Calculated properties

We ran DFT-r2SCAN on an Co atom dissolved interstitially in amorphous Na2Si2O5 (charge state +2, ground-state site in each structural model, averaged over models) (remark: a learned potential made the glass) and found that its QTAIM charge of Co is 1.30 e and its M_tot is 3 μ_B. We ran r2SCAN on r2SCAN+rVV10 geometries on a surface Co atom (bonded to 9 Co, and to C and O of the adsorbate; 0.1 Å above the adsorbate-free surface's top heavy atom) beside intact adsorbed acetone on adsorbate-free Co (0001) facet (surface concentration Γ = 1.19 nm⁻²) and found that its ground-state Bader charge of Co is 0.12 e, its QTAIM charge of Co in the presence of the core hole, including the hole's charge is 0.01 e, its ground-state μ_spin(Co) is 1.50 μ_B and its local spin moment of Co in the presence of the core hole is 0.30 μ_B. We ran r2SCAN on r2SCAN+rVV10 geometries on a Co atom (bonded to 7 C) of intact adsorbed CoCp(CO)2 on hydroxylated m-ZrO2(-111) at a bridging OH coverage of 4.5 nm⁻² (surface concentration Γ = 0.75 nm⁻²) and found that its ground-state Bader charge of Co is 0.57 e, its QTAIM charge of Co in the presence of the core hole, including the hole's charge is 0.47 e and its core-hole-induced increase in the adsorbate's Bader electron count (overestimates CT) is 0.12. We ran r2SCAN on r2SCAN+rVV10 geometries on a Co atom (in C12H9Co2O6; bonded to 4 C; one of 2 alike) of reacted dicobalt hexacarbonyl tert-butylacetylene (split into C12H9Co2O6 (on Pt) and H (on Pt)) on adsorbate-free Pt (111) facet (surface concentration Γ = 0.94 nm⁻²) (remark: other products may be lower) and found that its ground-state Bader charge of Co is 0.57 e, its QTAIM charge of Co in the presence of the core hole, including the hole's charge is 0.41 e and its core-hole-induced increase in the adsorbate's Bader electron count (overestimates CT) is 0.99. When an extra Co atom in amorphous Y2O3 (charge +1, mean over cells' lowest sites) is calculated with DFT-r2SCAN (remark: a learned potential made the glass), the QTAIM charge of Co is 0.61 e and the M_tot is 2 μ_B. We ran r2SCAN on r2SCAN+rVV10 geometries on a Co atom (bonded to 7 C) of intact adsorbed CoCp(CO)2 on clean (100) surface of MgO (surface concentration Γ = 0.71 nm⁻²) (remark: less sure, as electrons probably drifted into a level that the hole pulls down) and found that its QTAIM charge of Co in the presence of the core hole, including the hole's charge is 0.47 e and its core-hole-induced increase in the adsorbate's Bader electron count (overestimates CT) is 0.20.